Relaxed structures from a DFT study of Zn on Hf's site near the interface of amorphous HfO2 on amorphous InGaZn4O7

They can include metastable forms and reference structures, such as a clean host or a free molecule. Learned potentials proposed many of the starting structures, and made any amorphous part.

A periodic cell (Ga11Hf39In11O157Zn45, charge -1, net moment 1 μB), relaxed in HSE06:
263
Lattice="11 0 0 0 11 0 0 0 26.5684" pbc="T T T"
O 4.384 8.607 0.155
O 10.959 7.099 0.546
O 2.94 6.481 0.669
In 1.458 2.49 0.832
O 6.784 8.948 0.895
O 9.721 9.482 0.858
Zn 0.18 10.758 1.031
Zn 7.345 7.075 1.082
O 6.164 5.525 1.32
Zn 5.911 1.765 1.393
Zn 2.846 8.358 1.438
O 1.294 4.452 1.458
In 7.993 10.489 1.547
O 5.152 10.957 1.516
O 1.843 9.938 1.594
O 10.869 1.562 2.015
Zn 4.419 6.023 1.959
Zn 3.319 0.055 2.175
Zn 10.173 7.908 2.162
O 7.828 1.401 2.294
O 2.622 1.862 2.466
Zn 5.542 9.132 2.464
O 5.417 3.187 2.59
O 8.896 4.096 2.684
Zn 6.916 4.348 2.694
Ga 9.308 2.337 2.756
O 8.438 7.217 2.768
O 4.246 7.799 2.88
Zn 1.484 5.154 3.199
O 3.464 5.41 3.614
O 7.048 9.932 3.558
Zn 0.993 1.834 3.711
In 3.744 3.196 3.72
O 0.12 6.477 3.662
O 10.26 9.145 3.91
O 3.978 10.582 4.031
In 9.048 5.681 4.112
Zn 5.784 0.203 4.383
O 1.737 3.515 4.439
Zn 8.21 8.635 4.386
O 9.968 1.864 4.496
O 7.094 4.866 4.618
Ga 3.644 7.05 4.58
O 2.192 8.327 4.596
Zn 10.139 10.922 4.703
Ga 0.403 7.927 4.767
O 5.019 2.063 5.034
O 1.262 0.283 5.099
Ga 2.726 10.015 5.171
Zn 6.364 3.355 5.482
O 8.283 7.175 5.653
O 5.05 7.372 5.714
Zn 1.046 4.666 5.916
O 10.042 4.942 5.852
Zn 9.567 3.047 6.088
Zn 6.53 6.131 6.084
O 8.905 10.422 6.103
O 2.361 6.068 6.297
O 6.013 10.841 6.38
O 0.074 7.921 6.568
Ga 1.178 1.33 6.651
O 7.769 2.415 6.73
Zn 4.673 1.301 6.764
Zn 5.351 8.973 6.768
Ga 7.687 0.505 6.932
O 0.457 2.974 6.932
O 5.353 4.497 6.879
O 3.295 9.48 6.879
In 9.458 6.553 7.311
Zn 10.184 9.564 7.344
O 2.851 1.107 7.382
Zn 3.709 5.296 7.489
Zn 1.998 7.648 7.552
O 0.104 0.295 7.729
O 7.614 5.536 7.972
In 6.571 3.663 8.416
O 6.332 8.337 8.37
O 5.239 2.017 8.502
Ga 2.678 10.446 8.461
O 7.709 0.258 8.739
Zn 0.651 3.865 8.73
O 10.637 5.519 8.723
O 9.374 8.384 8.715
O 1.462 9.085 8.828
O 2.615 4.136 8.885
O 3.498 6.89 8.869
Zn 3.329 2.352 9.22
Ga 0.271 0.91 9.466
Zn 4.638 8.344 9.516
Zn 5.777 0.522 9.594
In 6.735 6.451 9.616
O 4.222 10.251 9.559
O 2.076 0.768 9.814
In 7.686 9.33 9.795
O 10.776 2.582 9.9
O 5.349 4.885 9.997
In 10.895 8.915 10.24
Zn 8.28 1.377 10.413
O 7.375 3.132 10.38
In 3.303 5.482 10.447
O 10.13 10.855 10.381
Ga 10.273 5.886 10.459
O 8.428 6.097 10.866
O 6.082 7.968 10.884
O 0.528 7.115 10.982
O 4.059 2.104 11.058
O 6.955 10.992 11.085
Zn 5.578 3.355 11.354
In 3.376 0.022 11.507
O 8.924 8.835 11.46
Zn 8.417 4.267 11.66
O 10.429 4.56 11.75
Zn 10.826 2.637 11.874
O 1.641 9.85 11.885
O 3.712 6.927 12.031
O 2.309 4.582 12.071
Zn 2.063 7.981 12.058
Zn 9.343 10.614 12.201
O 9.107 1.628 12.26
Zn 2.772 2.68 12.511
Zn 8.238 7.367 12.529
O 4.741 9.783 12.466
Ga 5.125 7.992 12.629
Zn 6.354 10.794 12.936
O 5.139 4.042 13.119
Zn 0.459 5.58 13.107
O 1.009 1.852 13.213
O 3.742 0.972 13.47
Zn 3.501 5.215 13.549
O 6.492 7.018 13.451
O 8.161 4.11 13.569
Zn 1.038 10.841 13.556
O 6.553 1.628 13.736
O 1.343 7.253 13.659
Ga 8.278 2.287 13.826
O 9.533 6.669 13.832
O 10.201 10.027 13.813
Zn 6.464 5.044 14.088
O 7.193 9.599 14.248
Zn 10.683 8.172 14.303
O 3.023 3.258 14.482
O 4.489 8.377 14.648
Hf 4.861 2.282 14.676
O 10.968 4.408 14.714
Zn 4.007 10.367 14.716
O 2.05 9.967 14.985
O 9.277 1.496 15.129
Hf 1.188 2.918 15.149
O 3.154 5.96 15.31
Hf 9.299 5.394 15.445
Hf 2.451 7.893 15.395
Hf 8.77 10.338 15.363
Hf 6.52 7.893 15.495
O 7.298 5.948 15.659
O 5.284 3.88 15.909
O 4.824 0.771 16.033
O 0.533 7.666 16.053
O 8.48 8.355 16.069
O 8.304 3.814 16.243
O 0.723 1.528 16.427
O 10.324 9.965 16.513
O 7.602 0.434 16.602
Zn 1.171 10.545 16.798
O 1.967 3.686 16.891
Hf 3.575 4.901 16.999
O 5.315 6.504 16.985
O 5.873 9.097 16.982
Hf 8.828 2.064 17.175
O 2.907 8.587 17.181
O 9.741 6.076 17.268
Hf 6.668 4.665 17.398
Hf 10.143 8.123 17.457
Hf 5.883 0.069 17.694
O 2.107 0.703 18.1
O 10.275 3.56 18.089
Hf 4.479 7.929 18.163
O 7.286 2.783 18.271
O 10.059 1.046 18.399
Hf 0.901 2.395 18.422
O 4.909 4.177 18.422
O 3.058 6.196 18.437
O 7.623 5.766 18.815
O 0.091 9.421 18.775
O 8.631 8.629 18.864
O 4.727 9.873 18.945
O 7.426 0.195 19.081
O 5.096 1.471 19.212
Hf 9.537 5.128 19.232
O 2.253 3.731 19.404
O 0.365 6.874 19.377
Hf 9.341 10.55 19.595
O 5.617 7.407 19.846
Hf 4.166 3.215 20.053
Hf 1.861 5.656 20.122
Hf 7.194 1.938 20.296
Hf 7.635 7.666 20.284
O 8.629 3.592 20.366
Hf 1.031 8.756 20.376
O 0.59 1.953 20.467
O 2.36 10.339 20.463
Hf 4.343 10.946 20.547
O 2.723 7.574 20.72
O 10.912 4.673 20.759
O 8.941 1.074 20.895
O 8.987 6.401 20.937
O 5.889 3.377 21.096
O 10.872 10.331 21.115
O 3.334 1.642 21.169
O 3.629 5.029 21.205
O 8.355 9.463 21.297
O 6.128 0.501 21.454
Hf 10 2.692 21.543
Hf 4.672 7.339 21.662
Hf 1.56 0.711 21.787
O 4.678 9.419 21.885
O 10.949 7.964 22.079
O 6.681 7.974 22.173
O 1.406 5.904 22.335
Hf 10.23 5.859 22.462
O 7.847 2.501 22.695
O 5.765 5.86 22.668
Hf 6.542 10.02 22.73
Hf 9.838 9.829 22.84
O 10.852 1.162 22.94
Hf 6.539 4.03 22.948
O 1.768 3.271 22.977
O 1.702 9.699 22.962
Hf 2.993 4.691 23.147
O 10.306 3.898 23.189
O 8.287 5.459 23.434
O 3.576 7.213 23.378
Hf 1.556 7.703 23.426
O 4.635 3.459 23.634
O 8.249 10.842 23.579
O 2.355 0.992 23.755
O 8.826 8.229 23.791
Hf 7.099 7.042 24.081
O 5.71 0.557 24.24
Hf 0.548 2.465 24.46
O 10.99 6.7 24.482
O 6.025 8.856 24.516
Hf 7.759 1.494 24.641
O 10.8 9.629 24.698
Hf 4.044 1.864 24.839
Zn 9.135 4.112 24.875
O 2.497 5.632 24.898
Hf 1.838 10.42 24.939
O 7.174 3.557 24.966
O 9.54 2.072 25.106
O 5.596 6.112 25.276
O 2.166 8.406 25.252
Hf 3.907 7.154 25.479
O 2.391 2.872 25.595
Hf 9.861 8.061 25.621
O 3.646 0.001 25.744
O 10.984 4.088 25.733
O 8.205 6.962 25.902
O 0.823 0.844 26.037
Hf 5.544 10.168 26.056
Zn 5.895 4.381 26.246
O 7.255 0.389 26.323
O 5.092 2.584 26.367
Hf 1.091 5.62 26.387

A periodic cell (Ga11Hf39In11O157Zn45, charge -2), relaxed in HSE06:
263
Lattice="11 0 0 0 11 0 0 0 26.5684" pbc="T T T"
O 4.386 8.647 0.132
O 10.955 7.129 0.526
O 2.947 6.519 0.661
In 1.457 2.518 0.848
O 6.783 8.972 0.883
O 9.724 9.507 0.854
Zn 0.177 10.784 1.044
Zn 7.35 7.1 1.084
O 6.172 5.542 1.317
Zn 5.904 1.795 1.396
Zn 2.858 8.392 1.426
O 1.303 4.488 1.456
In 7.993 10.509 1.542
O 5.158 10.986 1.494
O 1.855 9.971 1.573
Zn 4.42 6.039 1.948
O 10.87 1.589 2.024
Zn 3.33 0.085 2.17
Zn 10.164 7.919 2.155
O 7.827 1.425 2.279
O 2.623 1.883 2.48
Zn 5.551 9.167 2.455
O 5.402 3.215 2.59
O 8.889 4.109 2.699
Zn 6.907 4.365 2.709
Ga 9.305 2.35 2.774
O 8.435 7.234 2.771
O 4.259 7.825 2.863
Zn 1.488 5.175 3.206
O 3.47 5.44 3.616
O 0.12 6.495 3.646
O 7.062 9.951 3.553
Zn 0.993 1.849 3.728
In 3.747 3.216 3.744
O 10.274 9.162 3.903
O 3.993 10.585 4.013
In 9.034 5.702 4.125
Zn 5.796 0.212 4.396
O 1.737 3.541 4.437
Zn 8.225 8.68 4.441
O 9.971 1.862 4.506
O 7.081 4.862 4.634
Ga 3.677 7.085 4.562
O 2.207 8.336 4.623
Zn 10.153 10.923 4.745
Ga 0.408 7.936 4.758
O 5.018 2.07 5.046
O 1.281 0.295 5.108
Ga 2.756 10.032 5.182
Zn 6.375 3.347 5.525
O 8.265 7.178 5.663
O 5.066 7.385 5.712
O 10.03 4.944 5.846
Zn 1.034 4.681 5.933
Zn 9.569 3.049 6.11
Zn 6.52 6.122 6.11
O 8.908 10.369 6.115
O 2.356 6.053 6.343
O 6.04 10.842 6.373
O 0.044 7.886 6.543
Ga 1.179 1.342 6.666
O 7.784 2.398 6.737
Zn 4.684 1.281 6.777
Zn 5.382 8.976 6.797
O 0.47 2.994 6.929
O 5.346 4.493 6.911
O 3.373 9.534 6.873
Ga 7.713 0.483 6.96
In 9.444 6.556 7.329
O 2.85 1.122 7.394
Zn 10.245 9.543 7.391
Zn 3.697 5.275 7.542
Zn 1.977 7.606 7.559
O 0.024 0.356 7.698
O 7.601 5.528 7.989
O 6.357 8.341 8.402
O 5.245 2.002 8.503
In 6.557 3.656 8.465
Ga 2.687 10.447 8.463
O 1.381 9.131 8.648
O 10.623 5.497 8.715
O 7.705 0.246 8.762
Zn 0.647 3.852 8.75
O 9.409 8.368 8.759
O 2.608 4.139 8.925
O 3.49 6.902 8.909
Zn 3.319 2.343 9.234
Ga 0.232 0.894 9.455
Zn 4.655 8.354 9.538
In 6.738 6.454 9.64
O 4.186 10.239 9.601
Zn 5.731 0.534 9.665
O 2.038 0.763 9.804
In 7.758 9.341 9.841
O 10.723 2.565 9.877
O 5.348 4.885 10.04
In 0.016 8.905 10.28
O 7.363 3.093 10.418
O 10.094 10.84 10.382
Zn 8.286 1.33 10.474
In 3.282 5.512 10.502
Ga 10.291 5.869 10.463
O 8.44 6.074 10.869
O 6.073 7.962 10.909
O 4.084 2.057 11.028
O 0.581 7.044 10.969
O 6.934 10.966 11.095
Zn 5.553 3.334 11.396
O 8.993 8.838 11.538
O 1.585 9.664 11.598
In 3.258 10.932 11.568
Zn 8.432 4.225 11.657
O 10.425 4.503 11.721
Zn 10.81 2.579 11.851
O 2.316 4.536 12.088
O 3.716 6.88 12.149
O 9.112 1.567 12.341
Zn 2.037 7.948 12.255
Zn 9.528 10.591 12.289
Zn 2.771 2.634 12.47
Zn 8.315 7.325 12.525
O 4.743 9.758 12.531
Ga 5.156 7.955 12.662
Zn 6.369 10.831 12.938
O 1.028 1.774 13.101
Zn 0.463 5.398 13.139
O 5.127 4.032 13.183
O 3.782 0.997 13.412
O 6.59 7.019 13.429
O 8.183 4.079 13.572
Zn 3.442 5.165 13.634
O 6.563 1.665 13.757
O 9.569 6.54 13.829
O 1.295 7.038 13.769
Ga 8.314 2.267 13.926
Zn 6.508 5.071 13.999
O 10.191 10.013 14.015
Zn 0.985 10.892 14.119
Zn 10.623 8.089 14.308
O 2.338 9.547 14.259
O 7.104 9.667 14.336
O 2.949 3.21 14.475
Zn 4.13 10.275 14.565
Hf 4.826 2.275 14.681
O 10.917 4.199 14.713
O 4.612 8.21 14.693
Hf 1.157 2.637 15.107
O 9.421 1.536 15.226
Hf 9.309 5.265 15.422
O 3.107 5.894 15.429
Hf 2.499 7.878 15.353
Hf 8.656 10.399 15.444
Hf 6.557 7.855 15.507
O 7.298 5.889 15.632
O 1.19 0.808 15.849
O 8.614 8.291 15.884
O 4.7 0.689 15.984
O 5.127 3.823 16.028
O 0.578 8.172 16.048
O 8.212 3.75 16.235
O 7.376 0.73 16.363
O 1.837 3.471 16.849
O 5.416 6.605 16.997
O 6.025 9.153 17.005
Hf 3.412 4.763 17.081
O 3.005 8.889 17.057
O 9.831 6.138 17.162
O 9.473 10.189 17.194
Hf 8.755 2.072 17.273
Hf 6.618 4.73 17.384
Hf 10.13 8.184 17.416
Zn 1.804 10.547 17.355
Hf 5.846 0.143 17.595
O 10.23 3.636 18.048
Hf 4.504 7.977 18.121
O 3.023 6.335 18.324
O 2.308 1.049 18.418
O 10.29 1.21 18.363
O 7.28 2.957 18.358
O 4.881 4.303 18.479
Hf 0.991 2.412 18.568
O 0.41 9.503 18.558
O 7.588 0.419 18.829
O 7.67 5.851 18.767
O 4.742 9.928 18.899
O 8.873 8.562 19.034
O 5.162 1.534 19.2
Hf 9.566 5.156 19.179
O 2.333 3.913 19.288
O 0.364 6.942 19.353
Hf 9.429 10.626 19.363
O 5.612 7.468 19.812
Hf 4.185 3.245 20.055
Hf 1.864 5.745 20.12
Hf 7.214 2.005 20.283
Hf 7.657 7.662 20.294
Hf 1.04 8.795 20.306
O 8.645 3.675 20.408
Hf 4.342 10.998 20.495
O 0.656 2.083 20.585
O 2.401 10.314 20.551
O 10.953 4.744 20.722
O 2.729 7.623 20.687
O 8.99 1.119 20.767
O 8.966 6.398 20.977
O 10.859 10.351 20.988
O 5.89 3.422 21.1
O 3.366 1.683 21.205
O 3.629 5.083 21.191
O 8.298 9.528 21.29
O 6.176 0.502 21.358
Hf 9.982 2.715 21.551
Hf 4.677 7.382 21.641
Hf 1.589 0.725 21.798
O 4.711 9.458 21.839
O 10.946 8.013 22.05
O 6.685 7.971 22.157
O 1.417 5.964 22.322
Hf 10.243 5.886 22.45
O 7.852 2.509 22.659
O 5.743 5.883 22.668
Hf 6.589 10.033 22.655
Hf 9.84 9.87 22.76
O 10.85 1.153 22.932
Hf 6.559 4.068 22.947
O 1.796 3.347 23.03
O 1.671 9.761 22.977
Hf 3.029 4.759 23.143
O 10.317 3.93 23.177
O 3.565 7.268 23.357
Hf 1.538 7.761 23.412
O 8.279 5.476 23.451
O 4.648 3.505 23.64
O 8.264 10.874 23.554
O 2.336 1.042 23.766
O 8.823 8.262 23.763
Hf 7.103 7.078 24.078
O 5.719 0.62 24.219
Hf 0.56 2.492 24.457
O 10.989 6.736 24.461
O 6.033 8.895 24.484
Hf 7.76 1.507 24.624
O 10.786 9.66 24.668
Hf 4.049 1.905 24.832
Zn 9.143 4.136 24.87
O 2.508 5.67 24.9
Hf 1.823 10.458 24.949
O 7.176 3.571 24.951
O 9.544 2.11 25.083
O 2.156 8.443 25.245
O 5.593 6.147 25.274
Hf 3.906 7.197 25.461
O 2.394 2.889 25.622
Hf 9.861 8.104 25.594
O 3.654 0.031 25.717
O 10.992 4.12 25.726
O 8.201 7.009 25.894
O 0.81 0.873 26.045
Hf 5.553 10.201 26.024
Zn 5.9 4.409 26.234
O 7.273 0.399 26.301
O 5.097 2.616 26.366
Hf 1.097 5.651 26.384

A periodic cell (Ga11Hf39In11O157Zn45, charge -2), relaxed in HSE06:
263
Lattice="11 0 0 0 11 0 0 0 26.5684" pbc="T T T"
O 4.373 8.604 0.171
O 10.956 7.098 0.538
O 2.925 6.487 0.688
In 1.449 2.481 0.825
O 9.72 9.48 0.848
O 6.775 8.942 0.907
Zn 0.185 10.747 1.042
Zn 7.344 7.071 1.096
O 6.163 5.518 1.33
Zn 5.911 1.751 1.38
O 1.282 4.444 1.452
Zn 2.843 8.357 1.466
O 5.141 10.95 1.511
O 1.837 9.932 1.636
In 7.993 10.481 1.55
O 10.871 1.558 2.018
Zn 4.425 6.039 1.973
Zn 3.317 0.059 2.186
Zn 10.174 7.907 2.153
O 7.835 1.395 2.297
O 2.621 1.867 2.466
Zn 5.537 9.138 2.481
O 5.422 3.171 2.581
O 8.9 4.091 2.687
Zn 6.917 4.334 2.701
Ga 9.313 2.332 2.768
O 8.444 7.223 2.771
O 4.242 7.803 2.906
Zn 1.497 5.162 3.182
O 3.474 5.41 3.618
O 0.138 6.496 3.643
O 7.053 9.938 3.563
Zn 0.998 1.841 3.715
In 3.755 3.197 3.72
O 10.26 9.167 3.9
O 3.994 10.603 4.038
In 9.051 5.689 4.107
Zn 5.805 0.22 4.396
O 1.746 3.528 4.43
Zn 8.229 8.668 4.417
O 9.983 1.87 4.508
O 7.101 4.864 4.617
Ga 3.634 7.043 4.619
O 2.197 8.353 4.621
Zn 10.153 10.928 4.75
Ga 0.404 7.95 4.75
O 5.033 2.08 5.043
O 1.274 0.299 5.119
Ga 2.75 10.038 5.188
Zn 6.391 3.355 5.512
O 8.277 7.184 5.65
O 5.063 7.385 5.726
O 10.056 4.964 5.834
Zn 1.065 4.705 5.898
Zn 9.592 3.069 6.103
Zn 6.537 6.136 6.081
O 8.93 10.389 6.139
O 2.41 6.105 6.266
O 6.051 10.857 6.383
O 0.062 7.912 6.545
Ga 1.186 1.375 6.658
O 7.802 2.421 6.735
Zn 4.699 1.304 6.775
Zn 5.389 8.989 6.779
O 0.499 3.038 6.926
O 5.373 4.521 6.887
O 3.352 9.511 6.885
Ga 7.728 0.503 6.966
In 9.46 6.589 7.306
O 2.861 1.127 7.373
Zn 10.282 9.584 7.414
Zn 3.735 5.331 7.499
Zn 2.023 7.694 7.517
O 0.012 0.434 7.713
O 7.629 5.564 7.976
In 6.583 3.697 8.445
O 6.366 8.382 8.396
O 5.255 2.048 8.493
Ga 2.684 10.487 8.465
O 1.353 9.195 8.635
Zn 0.681 3.918 8.731
O 10.64 5.55 8.695
O 7.714 0.292 8.773
O 9.413 8.422 8.785
O 2.646 4.189 8.863
O 3.497 6.958 8.881
Zn 3.333 2.391 9.215
Ga 0.245 0.988 9.461
Zn 4.664 8.412 9.526
In 6.745 6.526 9.599
O 4.188 10.289 9.591
Zn 5.732 0.578 9.651
O 2.052 0.825 9.794
O 10.81 2.666 9.922
In 7.768 9.403 9.865
O 5.375 4.945 9.994
In 0.009 8.99 10.29
O 7.381 3.155 10.403
In 3.324 5.527 10.45
Ga 10.272 5.942 10.424
O 10.123 10.933 10.403
Zn 8.286 1.381 10.483
O 8.43 6.171 10.85
O 6.106 8.05 10.905
O 4.074 2.13 11.02
O 0.554 7.113 10.963
O 6.918 0.032 11.098
Zn 5.571 3.381 11.367
In 3.239 0.036 11.563
Zn 8.42 4.319 11.644
O 9.014 8.962 11.58
O 1.63 9.707 11.576
O 10.408 4.62 11.727
Zn 10.859 2.715 11.898
O 2.339 4.617 12.047
O 3.76 6.933 12.086
Zn 2.09 7.963 12.092
O 9.145 1.674 12.299
Zn 9.63 10.711 12.328
Zn 2.786 2.733 12.513
Zn 8.271 7.434 12.504
O 4.69 9.839 12.535
Ga 5.153 8.048 12.635
Zn 6.343 10.88 12.929
O 5.15 4.11 13.119
Zn 0.361 5.676 13.093
O 1.009 2.017 13.279
O 3.764 1.11 13.41
O 6.55 7.094 13.432
O 8.179 4.17 13.562
Zn 3.487 5.293 13.561
O 6.552 1.716 13.712
O 1.329 7.274 13.697
Ga 8.286 2.347 13.845
O 9.579 6.725 13.779
Zn 6.483 5.112 14.029
O 10.197 10.182 14.103
Zn 10.657 8.281 14.25
O 7.049 9.714 14.347
O 3.072 3.385 14.5
Zn 0.827 0.259 14.627
O 2.194 9.912 14.629
Zn 4.071 10.411 14.581
Hf 4.861 2.338 14.685
O 10.929 4.547 14.732
O 4.541 8.349 14.685
Hf 1.218 3.11 15.143
O 9.26 1.535 15.157
O 3.114 6.048 15.349
Hf 2.452 8.033 15.34
Hf 9.262 5.504 15.435
Hf 6.498 7.917 15.492
Hf 8.58 10.448 15.471
O 7.251 5.964 15.643
O 8.56 8.3 15.879
O 4.736 0.77 15.991
O 5.274 3.908 15.962
O 0.526 8.117 16.037
O 0.777 1.523 16.162
O 8.322 3.88 16.25
O 7.386 0.747 16.48
O 1.977 3.76 16.923
Hf 3.588 4.967 17.001
O 5.326 6.55 16.988
O 6.001 9.135 17.038
Hf 8.868 2.161 17.19
O 9.794 6.19 17.227
O 2.971 8.761 17.181
O 9.478 10.196 17.19
Hf 6.681 4.683 17.42
Hf 10.094 8.228 17.406
Hf 5.839 0.155 17.651
O 10.3 3.663 18.045
Zn 2.087 10.3 17.959
Hf 4.53 7.932 18.185
O 2.459 1.058 18.34
O 7.331 2.876 18.312
O 10.222 1.221 18.412
Hf 1.034 2.352 18.369
O 3.086 6.296 18.446
O 4.913 4.231 18.457
O 0.41 9.42 18.606
O 7.671 5.818 18.796
O 4.677 9.914 18.903
O 7.489 0.247 18.964
O 8.884 8.532 19.069
O 5.181 1.495 19.233
Hf 9.596 5.154 19.208
O 2.277 3.779 19.432
O 0.363 6.843 19.443
Hf 9.39 10.621 19.39
O 5.629 7.444 19.854
Hf 4.165 3.186 20.032
Hf 1.868 5.634 20.177
Hf 7.214 1.954 20.298
Hf 7.669 7.643 20.346
O 8.653 3.619 20.388
Hf 0.988 8.674 20.384
O 0.658 1.964 20.482
O 2.369 10.253 20.452
Hf 4.357 10.943 20.547
O 8.977 1.075 20.807
O 10.936 4.665 20.767
O 2.685 7.565 20.806
O 8.962 6.349 21.009
O 10.831 10.276 21.007
O 5.88 3.374 21.097
O 3.366 1.604 21.21
O 3.653 5.053 21.227
O 8.28 9.476 21.336
O 6.163 0.462 21.415
Hf 10.045 2.675 21.486
Hf 1.568 0.666 21.745
Hf 4.669 7.305 21.68
O 4.691 9.402 21.869
O 10.915 7.936 22.097
O 6.669 7.925 22.201
O 1.406 5.878 22.364
Hf 10.227 5.814 22.491
O 7.813 2.448 22.677
O 5.756 5.83 22.699
Hf 6.568 9.986 22.706
Hf 9.82 9.822 22.78
O 10.856 1.11 22.902
O 1.674 9.684 22.932
O 1.789 3.281 22.998
Hf 6.546 4.001 22.952
O 10.306 3.846 23.175
Hf 3.023 4.688 23.17
O 3.579 7.2 23.394
Hf 1.553 7.694 23.412
O 8.29 5.423 23.483
O 4.644 3.436 23.641
O 8.254 10.819 23.59
O 2.334 0.977 23.738
O 8.812 8.215 23.792
Hf 7.097 7.021 24.108
O 5.708 0.548 24.239
Hf 0.55 2.438 24.432
O 10.993 6.683 24.488
O 6.02 8.837 24.526
Hf 7.752 1.468 24.632
O 10.793 9.616 24.667
Hf 4.037 1.839 24.83
Zn 9.137 4.073 24.883
O 2.514 5.61 24.926
Hf 1.815 10.409 24.916
O 7.166 3.525 24.973
O 9.542 2.047 25.088
O 2.161 8.4 25.237
O 5.585 6.101 25.304
Hf 3.899 7.151 25.497
O 2.383 2.839 25.591
Hf 9.859 8.064 25.605
O 10.989 4.067 25.721
O 3.634 10.975 25.723
O 8.204 6.965 25.919
O 0.816 0.819 26.036
Hf 5.537 10.155 26.052
O 7.244 0.382 26.329
Zn 5.883 4.362 26.252
O 5.07 2.571 26.365
Hf 1.08 5.613 26.383
